C2As2F12N2Te4 [#14], P = 8 GPa by rVV10 (remark: doubtful) => hole mass (harmonic mean over directions) 1.171 m_e
Ga2In2STe3 [#156] by r2SCAN => calculated band gap 0.7 eV
Co6PtPd [Fm-3m] by PET-OMat-S (machine-learned potential) (remark: without LO-TO splitting) => highest zone-center phonon frequency 255 cm⁻¹
C14H12O8S4 [P-1], +3.6% uniaxial strain along [100] by LDA => calculated band gap 0.8 eV
Pb4CdS3Se2 [I4mm] by revTPSS => mean electron effective mass 0.20 electron masses
GaAlN2 [#156] by r2SCAN => shear modulus (Hill average) 122.5 GPa, Young's modulus (Hill average) 306.4 GPa, elastic constant C11 384.9 GPa, elastic constant C12 136.2 GPa, elastic constant C13 99.34 GPa
AlFeKH6 [#149] by HSE06 => calculated band gap 3.5 eV
xenon (Xe) [#225], relaxed from R-3m by PBEsol+D3 => calculated band gap 6.1 eV [experiment: Xe (solid, Fm-3m): band gap 9.33 eV]